ωB97X-D3(BJ) run on reactant complex of the gas-phase ligand exchange Co(tmeda)Cl2 + Al(C2H5)3 → Co(tmeda)(C2H5)Cl + Al(C2H5)2Cl, quartet; tmeda: tetramethylethylenediamine finished: Al-Cl bond distance (bond that forms during the reaction) = 2.41 angstrom, Mayer bond order (MBO) of the Al–Cl bond created during the reaction = 0.43
ωB97X-V run on the transition state of the gas-phase ligand exchange MoO(CH3)2Cl2 + Al(CH3)3 → MoO(CH3)3Cl + Al(CH3)2Cl, singlet path finished: bond-forming Al···Cl distance = 2.42 angstrom, Mayer bond order of the developing aluminum–chlorine bond = 0.37
ωB97X-D3(BJ) run on intermediate of the gas-phase ligand exchange Ti(N(CH3)2)2Cl2 + Al(CH3)3 → Ti(N(CH3)2)2(CH3)Cl + Al(CH3)2Cl, singlet state, old and new bonds both present finished: Al-Cl bond distance (bond that forms during the reaction) = 2.24 angstrom, Mayer bond order (MBO) of the Al–Cl bond created during the reaction = 0.65
ωB97X-D3(BJ) run on pre-reaction complex of the gas-phase ligand exchange InH2Cl + AlH3 → InH3 + AlH2Cl, S = 0 finished: Al-Cl bond distance (bond that forms during the reaction) = 4.14 angstrom, Mayer bond order (MBO) of the Al–Cl bond created during the reaction = 0.00